{"compound": "dissociation of adsorbed Ta(CH3)3Cl2 into adsorbed Ta(CH2)(CH3)2Cl2 and H on the I-covered, Si-terminated TaSi2(10-12) surface (6.5 I nm⁻²)", "system": "cell cross-section 1.53 nm^2", "method": "harmonic transition-state theory on rev-vdW-DF2", "remark": "this method missed its lab check on clean surfaces' barriers; the surface itself rearranges; an adsorbed state may be short-lived; the layer rearranges into a higher form than its reference, and a lower one may exist; the search may have missed a lower arrangement of the layer; may be too fast, as any rise to the separated fragments isn't counted", "log10 of the forward rate constant in s⁻¹ (200 °C)": -12.1, "log10 of the forward rate constant in s⁻¹ (300 °C)": -8.2, "log10 of the forward rate constant in s⁻¹ (400 °C)": -5.4}
{"compound": "bare GaN(10-10)", "system": "band of the Ga-N stretch of N bonded to two C and Ga (mixed with the antisymmetric Ga-N stretch of N bonded to three Ga and Si; one mode per cell) at the reacting site after the step SiMe3(NMe2) → SiMe3* + NMe2*, 1.0 nm² cell", "method": "rev-vdW-DF2", "remark": "the product may have lower forms", "mean length of the stretching bonds [Å]": 1.881}
{"compound": "Ga-Zn-O in the amorphous phase (Ga:Zn at. ratio 5:1)", "system": "O atom (bonded to 1 Ga and 2 Zn; 2.98 Å from the defect) at an O vacancy with one H 2.9 Å away (charge -1; as H on metal; the missing O was bonded to 3 Ga; the metals nearest to the vacant site are Ga at 1.6 Å, Ga at 1.6 Å, Ga at 2.1 Å, Ga at 3.4 Å and Ga at 3.4 Å)", "method": "LAK on r2SCAN geometries", "remark": "such values missed their lab check; a learned potential made the glass; metals trap two of the electrons", "quadrupole coupling C_Q of ¹⁷O [MHz]": 4.79}
{"compound": "an adlayer of HCOO on Rh(100)", "system": "1.16 nm² cell", "method": "RPBE//rev-vdW-DF2", "mean formation energy per adsorbate (0.9 per nm², against H2O(g), CH4(g) and H2(g)) [eV]": 1.84, "mean formation energy per adsorbate (2.6 per nm², against H2O(g), CH4(g) and H2(g)) [eV]": 1.88, "mean formation energy per adsorbate (4.3 per nm², against H2O(g), CH4(g) and H2(g)) [eV]": 1.88, "mean formation energy per adsorbate (5.2 per nm², against H2O(g), CH4(g) and H2(g)) [eV]": 1.90, "mean formation energy per adsorbate (6.9 per nm², against H2O(g), CH4(g) and H2(g)) [eV]": 2.05, "mean formation energy per adsorbate (7.7 per nm², against H2O(g), CH4(g) and H2(g)) [eV]": 2.33}
{"compound": "C", "space_group": "Fd-3m", "system": "Cd on C's site, charge -1, spin 1/2, about C3v symmetry, nucleus: C with 3 C at 1.49 Å and 1 Cd at 1.94 Å, with the most spin", "method": "r2SCAN on HSE06 geometries", "net spin on the atom (in its Voronoi cell) [electrons]": 0.435}
{"compound": "amorphous InGaZnO4 with a surface OH density of 6.9 nm⁻²", "system": "band of the bend of OH bonded to Ga and In (mixed with the Ga-O stretch of OH bonded to Ga and In; the lower in wavenumber of 2 such; one mode per cell) at the reacting site after the step O-MoO2Cl* + H2O → O-MoO2(OH)* + HCl (earlier: MoO2Cl2 binds at O-H and loses Cl as HCl), supercell cross-section 1.2 nm²", "method": "PBEsol", "remark": "not checked against measurements; one small patch, and a learned potential made the glass; the product may have lower forms; rough, from few k-points", "infrared intensity (per cell, summed over both in-plane directions) [km/mol]": 93}
{"compound": "α-quartz germanium dioxide", "space_group": "P3121", "system": "Se_O defect", "method": "HSE06", "zero phonon line (electron capture at charge +1) [eV]": 3.50, "relaxation energy (electron capture at charge +1) [eV]": 0.92, "mean phonon energy (electron capture at charge +1) [meV]": 61, "lower bound on the Huang Rhys factor (electron capture at charge +1)": 15.0, "classical barrier to nonradiative capture (electron capture at charge +1) [eV]": 1.81, "emission peak if radiative (electron capture at charge +1) [eV]": 2.58}
{"compound": "Si dangling bond (backed by three C) with added S near the interface of nitrided SiO2 on the polar faces of 4H-SiC", "system": "interface 1 of nitrided SiO2 on Si-face 4H-SiC (0001), 0.7 Å into the 4H-SiC", "method": "TASK", "remark": "one site in one model; a lower structure may be missing; its depth differs with its charge; the same calculation in HSE06 missed its lab check", "transition level above valence band of 4H-SiC (0/-1) [eV]": 1.05}
{"compound": "•As≡Ga2Al dangling bond with an added H, near the Al2O3/GaAs(001) interface with As termination", "system": "within GaAs at 1.0 Å from interface 2, formed by Al2O3 and the lower GaAs(001) surface terminated by arsenic", "method": "r2SCAN", "remark": "one site in one model; a lower structure may be missing; a nearby site is lower; a lower state of another sort isn't counted; not checked against measurements", "binding energy (positive if bound) relative to a free H atom (charge +1 before and after) [eV]": 1.02}
{"compound": "amorphous phase of In-Ga-Zn-O with 3:2:1 cation stoichiometry", "system": "In atom (bonded to 5 O; 3.25 Å from the defect) at interstitial H (charge -1; as H on metal; nearest metals Zn at 1.7 Å, Zn at 1.8 Å, Ga at 3.1 Å, Zn at 3.1 Å and Ga at 3.2 Å)", "method": "r2SCAN", "remark": "such values missed their lab check, which had only other elements; a learned potential made the glass; usually not the lowest form at this charge; the sign means little, as η is near 1", "quadrupole coupling C_Q of ¹¹⁵In [MHz]": 152, "field-gradient asymmetry η": 0.96}
{"compound": "Ca/Hf co-doped rocksalt Al0.67Sc0.33N with 8.33% Ca and 8.33% Hf on the cation sites", "system": "zero pressure, one Al24Sc16Hf4Ca4N48 SQS", "method": "r2SCAN+rVV10", "remark": "this method missed its lab check", "energy relative to the wurtzite phase [meV per formula unit]": 44.4}
{"compound": "In-Ga-O in the amorphous phase (In:Ga at. ratio 1:2)", "system": "In atom (bonded to 5 O; 3.08 Å from the defect) at an O vacancy holding two H (charge 0; as two H on metals; the missing O was bonded to 2 In and 1 Ga; nearest metals Ga at 1.9 Å, Ga at 2.7 Å, In at 2.9 Å, Ga at 3.2 Å and In at 3.3 Å)", "method": "HSE06 on r2SCAN geometries", "remark": "such values missed their lab check, which had only other elements; a learned potential made the glass", "quadrupole coupling C_Q of ¹¹⁵In [MHz]": 206}
{"compound": "HfSiO4", "space_group": "I41/amd", "system": "B on Si's site next to Y on Hf's site, charge -1, spin 1/2, about Cs symmetry, nucleus: O with 1 Si at 1.63 Å and 2 Hf at 2.12 to 2.24 Å, 4.56 Å from the atom with the most spin, mean of 2 alike", "method": "DD-PBE0 on HSE06 geometries", "remark": "the sign means little, as η is near 1", "quadrupole coupling eQVzz/h of ¹⁷O [MHz]": -2.79}
{"compound": "single iron adatom at an A-type step, with its square microfacet, on Pt(111)", "method": "transition-state theory on RPBE with PBEsol's prefactor", "remark": "the same calculation in r2SCAN+rVV10 missed its lab check on barriers", "rate per path of hopping along the step's foot (25 °C) [s⁻¹]": 1.5, "rate per path of hopping along the step's foot (100 °C) [s⁻¹]": 520, "rate per path of hopping along the step's foot (250 °C) [s⁻¹]": 410000, "rate per path of hopping along the step's foot (400 °C) [s⁻¹]": 1.6e+07}
{"compound": "TiN/ZnO/TiN stack in short circuit ((0001)-oriented wurtzite film, Ti-terminated (111) electrodes)", "system": "8 cation planes thick, rock-salt TiN strained to fit the film, single domain, planes counted from the interface that the polarization points away from", "method": "r2SCAN+rVV10", "remark": "not checked against measurements; an interface reacted", "density of states at the Fermi level in cation plane 7 [per eV per cation]": 0.026, "density of states at the Fermi level in cation plane 8 [per eV per cation]": 0.11}
{"compound": "In-Ga-O in the amorphous phase (In:Ga at. ratio 1:5)", "system": "O atom (bonded to 1 In and 3 Ga; 2.98 Å from the defect) at an O vacancy with two H 4.0 and 5.8 Å away (charge +2; as one H on metal and a hydroxyl; the missing O was bonded to 3 Ga; the metals nearest to the vacant site are Ga at 2.1 Å, Ga at 2.2 Å, Ga at 2.6 Å, Ga at 2.8 Å and Ga at 3.0 Å)", "method": "LAK on r2SCAN geometries", "remark": "such values missed their lab check; a learned potential made the glass; includes a lasting rearrangement of the glass", "quadrupole coupling C_Q of ¹⁷O [MHz]": 3.01}
{"compound": "wurtzite aluminum nitride", "space_group": "P63mc", "system": "Si_Al-Hf_Al complex, charge -1, spin 1/2, about Cs symmetry, nucleus: Si with 3 N at 1.85 to 1.87 Å and 1 Hf at 2.58 Å, part of the defect, 2.58 Å from the atom with the most spin", "method": "DD-PBE0 on HSE06 geometries", "remark": "the isotropic part lacks core polarization", "isotropic ²⁹Si hyperfine coupling a [MHz]": 125, "axial ²⁹Si hyperfine coupling b (A∥ = a + 2b) [MHz]": -10.8}
{"compound": "InAs(110) surface without adsorbates", "system": "recoil ejection of In from the surface, individual trajectory of indium recoiling perpendicularly outward from 0.72 Å below the slab's highest atom, initial kinetic energy 6.49 eV, 3 In–As bonds to the surface, 0 K, 1.57 nm² cell", "method": "r2SCAN molecular dynamics", "greatest force pulling the In back [eV/Å]": 2.11, "rise of the In at the greatest force [Å]": 1.15, "angle of its flight from the normal (as the In comes clear) [degrees]": 6, "kinetic energy of its lateral motion (as the In comes clear) [eV]": 0.02, "kinetic energy of the slab (as the In comes clear) [eV]": 0.39, "largest displacement in the slab (as the In comes clear) [Å]": 0.80}
{"compound": "a free-standing (010) film of 6 cation layers cut from polar orthorhombic (Pca21) ZrO2", "system": "polar axis c, 2×1 cell, bare, doped with 1 La for Zr and 1 interstitial H per 54 Å² cell, dopants in the outermost cation layer", "method": "one-shot HSE06 on r2SCAN+rVV10 orbitals and geometries", "remark": "not checked against measurements", "solution energy (taking up hexagonal La2O3 and H2O and giving off monoclinic ZrO2) [eV per La]": -1.929}
{"compound": "α-quartz silica", "space_group": "P3221", "system": "H_i-Al_Si complex, spin magnetic moments of 1 and 0 μB in charge states +1 and 0, respectively", "method": "HISS", "remark": "from an extrapolated curve; such barriers missed their lab check, and real ones can be far lower", "classical capture barrier from the configuration-coordinate curves (hole capture at charge 0) [eV]": 0.09, "Marcus capture barrier (hole capture at charge 0) [eV]": 0.11}
{"compound": "amorphous phase of In-Ga-Zn-O with 1:1:4 cation stoichiometry", "system": "In atom (bonded to 5 O; 3.68 Å from the defect) at an O vacancy holding one H (charge -1; as H on metal; the missing O was bonded to 1 Ga and 2 Zn; nearest metals Ga at 1.6 Å, Zn at 1.7 Å, Zn at 2.3 Å, Zn at 3.1 Å and Zn at 3.2 Å)", "method": "LAK on r2SCAN geometries", "remark": "such values missed their lab check, which had only other elements; a learned potential made the glass; metals trap two of the electrons, and in HSE06 such forms are almost never as stable as charge +1", "quadrupole coupling C_Q of ¹¹⁵In [MHz]": -267}
{"compound": "orthorhombic (Pca2_1) Hf0.5Zr0.5O2(001) ferroelectric capacitor with W(110) electrodes at zero bias", "system": "8 cation planes thick, ordered alloy, bcc W strained to fit the film, abrupt single-domain model, polarization counted from cubic fluorite, with Hf in place of all the outermost cations at its top interface, polarized toward the top interface", "method": "TASK on r2SCAN+rVV10 geometries", "remark": "the same calculation in HSE06 missed its lab check", "electron barrier (interface that the polarization points away from) [eV]": 1.86, "electron barrier (interface that the polarization points toward) [eV]": 2.34, "hole barrier (interface that the polarization points away from) [eV]": 3.49, "hole barrier (interface that the polarization points toward) [eV]": 3.01}
{"compound": "adsorbed rhodium cluster of 4 atoms on clean monoclinic WO3(001)", "system": "before reaction with the surface", "method": "HSE06+D3(BJ)//r2SCAN+rVV10", "remark": "the same calculation in r2SCAN+rVV10 missed its lab check; the program warned about an electronic state", "energy of the heaped or upright form less the flat-lying form [eV]": -0.34}
{"compound": "reaction Al(C2H5)2(EtCp)* → Al(C2H5)(EtCp)* + C2H5* on Al-terminated NiAl(100)", "method": "harmonic transition-state theory on rev-vdW-DF2", "remark": "this method missed its lab check on barriers", "log10 of the reaction probability per collision from the gas (300 °C)": 0.0}